Q: What does transition-state theory on rev-vdW-DF2//r2SCAN+rVV10 give for tricarbonyl(trimethylenemethane)ruthenium adsorbed on a full inhibitor layer of aniline (bound by aniline → C6H6N* + ½ H2; 2.7 per nm²) on W(110) (clean surface) (lateral cell area 1.48 nm², under 10 Pa of gas) (remark: not checked against measurements; with estimated vibrations)?
A: The log10 of the equilibrium fractional coverage by the intact molecule, ignoring reactions (250 °C) is -8.6.

Task: estimate the transition-state theory on optB88-vdW//r2SCAN+rVV10 result for H2 adsorbed on a full inhibitor layer of isopropanol (bound by iPrOH → C3H7O* + ½ H2; 3.4 per nm²) on Cu(111) (clean surface) (lateral cell area 1.48 nm², under 10 Pa of gas) (remark: r2SCAN+rVV10 missed its lab check on layers' densities and losses).
Answer: log10 of the equilibrium fractional coverage by the intact molecule, ignoring reactions (250 °C) -8.2

Task: estimate the transition-state theory on ωB97M-V//r2SCAN+rVV10 result for Co(CO)3(NO) adsorbed on a full inhibitor layer of (dimethylamino)trimethylsilane (bound by SiMe3(NMe2) + H* → SiC3H9* + C2H7N; 2.8 per nm²), less one molecule per cell, on amorphous SiO2 with 4.1 OH/nm² (lateral cell area 1.45 nm², under 10 Pa of gas) (remark: not checked against measurements; its electronic state is in doubt; one patch of a glass that a learned potential made; the slab has a lower form; with estimated vibrations).
Answer: log10 of the equilibrium fractional coverage by the intact molecule, ignoring reactions (250 °C) -7.6

Task: estimate the transition-state theory on optB88-vdW//r2SCAN+rVV10 result for MoCl5 adsorbed on a full inhibitor layer of ethanethiol (bound by EtSH → C2H5S* + ½ H2; 5.0 per nm²), less one molecule per cell, on clean TiN(100) (lateral cell area 1.78 nm², under 10 Pa of gas) (remark: not checked against measurements; with estimated vibrations).
Answer: log10 of the equilibrium fractional coverage by the intact molecule, ignoring reactions (400 °C) 0.0

Task: estimate the transition-state theory on HSE06-D3(BJ)//r2SCAN+rVV10 result for MoCl5 adsorbed on a full inhibitor layer of (dimethylamino)trimethylsilane (bound by SiMe3(NMe2) + H* → SiC3H9* + C2H7N; 2.3 per nm²) on hydroxylated rutile SnO2(110), with 4.7 terminal OH and 4.7 bridging OH per nm² (1.29 nm² cell, gas at 10 Pa) (remark: not checked against measurements; sensitive to the slab's thickness; with estimated vibrations).
Answer: log10 of the equilibrium fractional coverage by the intact molecule, ignoring reactions (400 °C) -9.7

Task: estimate the transition-state theory on optB88-vdW//r2SCAN+rVV10 result for AlCl3 adsorbed on a full inhibitor layer of (dimethylamino)trimethylsilane (bound by SiMe3(NMe2) → SiC5H14N* + ½ H2; 2.0 per nm²), less one molecule per cell, on bare Mo(110) (1.54 nm² cell, gas at 10 Pa) (remark: not checked against measurements; with estimated vibrations).
Answer: log10 of the equilibrium fractional coverage by the intact molecule, ignoring reactions (250 °C) 0.0

Task: estimate the transition-state theory on rev-vdW-DF2//r2SCAN+rVV10 result for bis(acetylacetonato)dicarbonylruthenium adsorbed on a full inhibitor layer of acetic acid (bound by AcOH → C2H3O2* + ½ H2; 7.6 per nm²), less one molecule per cell, on Ru(0001) (clean surface) (lateral cell area 1.57 nm², under 10 Pa of gas) (remark: not checked against measurements; with estimated vibrations).
Answer: log10 of the equilibrium fractional coverage by the intact molecule, ignoring reactions (250 °C) -8.4

Q: What does transition-state theory on r2SCAN+rVV10 give for trichloro(cyclopentadienyl)hafnium adsorbed on a full inhibitor layer of acetic acid (bound by AcOH + OH* → C2H3O2* + H2O; 6.7 per nm²) on amorphous HfO2 with 6.7 OH/nm² (lateral cell area 1.19 nm², under 10 Pa of gas) (remark: not checked against measurements; one patch of a glass that a learned potential made; with estimated vibrations)?
A: The log10 of the equilibrium fractional coverage by the intact molecule, ignoring reactions (250 °C) is -5.5.

Task: estimate the transition-state theory on r2SCAN+rVV10 result for H2 adsorbed on amorphous WO3 with 4.1 OH per nm² (a model of tungsten's native oxide), carrying the product of Ru(PhEt)(Et-chd) → Ru(PhEt)* + Et-chd (lateral cell area 1.46 nm², under 10 Pa of gas) (remark: not checked against measurements; one patch of a glass that a learned potential made; the precursor's own reaction is doubtful).
Answer: log10 of the equilibrium fractional coverage by the intact molecule, ignoring reactions (250 °C) -7.8

Q: What does transition-state theory on rev-vdW-DF2//r2SCAN+rVV10 give for tricarbonyl(cycloheptatriene)molybdenum adsorbed on bare TaN(100), cubic phase, distorted (lateral cell area 1.54 nm², under 10 Pa of gas) (remark: not checked against measurements; a structure isn't fully relaxed; its electronic state is in doubt; the adsorbed molecule has a nearly broken bond; the ideal slab's distortion is peculiar to this cell)?
A: The log10 of the equilibrium fractional coverage by the intact molecule, ignoring reactions (250 °C) is 0.0.

Task: estimate the transition-state theory on rev-vdW-DF2//r2SCAN+rVV10 result for MoO2Cl2 adsorbed on a full inhibitor layer of pyridine (bound by pyridine → C5H4N* + ½ H2; 4.2 per nm²), less one molecule per cell, on Pt(111) (clean surface) (lateral cell area 1.67 nm², under 10 Pa of gas) (remark: not checked against measurements; with estimated vibrations).
Answer: log10 of the equilibrium fractional coverage by the intact molecule, ignoring reactions (400 °C) -4.8